crystal; space group; system; functional; remark; result
B2Ir5Mg2Ti; P4/mbm; r2SCAN-relaxed structure; GGA-PBEsol; -; mean Fermi velocity vF 6.26 ×10⁵ m/s
hydroxylated α-cristobalite SiO2(101) (single silanols, 4.9 OH/nm²); -; "Hf atom (in C8H14HfNO; bonded to O, N and 5 C, and to O of the surface) of the adsorbed product of the step O-Hf(C5H5)(NMe2)2* + MeOH → O-Hf(C5H5)(NMe2)(OMe)* + HNMe2 (earlier: HfCp(NMe2)3 binds at O-H and loses NMe2 as HNMe2), at a coverage of 0.61/nm²"; HSE06 ΔSCF on r2SCAN+rVV10 geometries; "its lab check passed, but had no case like this; its calibration, in a metal, may not carry over; the product may have lower forms; less sure for a transition metal in a compound"; Hf 4f7/2 XPS binding energy referred to the vacuum level of the surface before adsorption and calibrated to a single measured peak 21.51 eV
the reaction RhH(PF3)* → RhH* + PF3* on Si-terminated MnP-type RhSi(011) (axes b < a < c); -; -; RPBE//rev-vdW-DF2; -; intrinsic activation energy of the surface step, from the adsorbed reactant 1.71 eV
C54 Si2Ti; -; Pd_Ti; r²SCAN; not checked against measurements; "relaxation volume -0.5 Å3; dE_f/dε for biaxial strain in the (001) plane, tension positive 12 meV/%; strain coefficient of the formation energy for uniaxial stress along [100], tension positive 33 meV/%"
gas-phase dissociative ionization e⁻ + Sn(OH)(dmamp) → Sn(dmamp)⁺ + OH + 2 e⁻; -; dmamp: 1-dimethylamino-2-methyl-2-propoxo; r2SCAN-D4//ωB97X-D3(BJ); not checked against measurements; reaction threshold energy from thermochemistry at 0 K 9.47 eV
hydroxylated monoclinic HfO2(001), with 7.6 bridging OH per nm²; -; "reaction O-H* + Si2Cl6 → O-Si(SiCl3)Cl2* + HCl (first ligand exchange; SiCl3 = trichlorosilyl), 1.06 nm² cell"; r2SCAN+rVV10; other bonds change too; ZPE correction to the reaction energy, separated reactants → separated products -0.10 eV
bare AlN (10-10) substrate; -; "C atom (in C3H9Si; bonded to 3 H and Si; one of 2 alike) of the adsorbed product of the step SiMe3(NMe2) → SiMe3* + NMe2*, at a coverage of 1.08/nm²"; r2SCAN ΔSCF on r2SCAN+rVV10 geometries; "its lab check passed, but had no case like this; the product may have lower forms"; C 1s XPS binding energy referred to the vacuum level of the surface before adsorption and calibrated to a single measured peak 288.69 eV
elementary step MoO2(NH2)Cl2* → MoO2Cl2* + NH2* on the Mo/N termination of β-Mo2N(001); -; -; rev-vdW-DF2; -; "Mo-N bond length in the transition state (breaking bond) 2.84 angstrom; magnitude of the TS imaginary frequency with the slab atoms held fixed 163 cm-1; Bader charge on the adsorbate in the transition state (net) -1.70 e; ZPE correction to Ea,fwd -0.03 eV"
a free-standing (110) film of 3 cation layers cut from rutile (P42/mnm) GeO2; -; bare; r2SCAN+rVV10; "not checked against measurements; the k-mesh can miss a band edge"; EA (bulk band edge, mean of both faces) 6.03 eV
low-density amorphous InGaZnO4 (4.75 g/cm³); -; "O atom (bonded to 1 In, 1 Ga and 2 Zn; 2.91 Å from the defect) at an O vacancy holding one H (charge +1; as H on metal; the missing O was bonded to 1 Ga and 2 Zn; nearest metals Ga at 1.8 Å, Zn at 2.1 Å, Zn at 2.8 Å, In at 3.1 Å and Ga at 3.7 Å)"; r²SCAN; "not checked against measurements; a learned potential made the glass; without the cell's charged background, about 0.2 eV higher per unit of positive charge; with the core hole its sign may differ"; "initial-state O 1s core-level binding energy shift relative to the O average in the defect-free film 1.02 eV; ΔEB(O 1s, initial state) with respect to the same site in the defect-free cell 0.27 eV"
reaction Al(C2H5)3* → Al(C2H5)2* + C2H5* on Al-terminated θ-CuAl2(001) precovered with 1.1 dmap per nm²; -; 1.83 nm² cell, dmap: 1-dimethylamino-2-propoxide; rev-vdW-DF2; "the saddle has no imaginary mode on a rigid slab; the saddle is mainly another motion than the bond's breaking"; "Al-C bond length in the transition state (breaking bond) 2.21 angstrom; Bader charge on the adsorbate in the transition state (net) -0.58 e; ZPE correction to Ea,fwd -0.01 eV"
ScCu4Sn; F-43m; r2SCAN structure; r²SCAN; the lattice has imaginary phonons at 295 K in one or more functionals; product of bulk resistivity and electron mean free path, ρ₀λ, for constant mean free path 12.4 ×10⁻¹⁶ Ω m²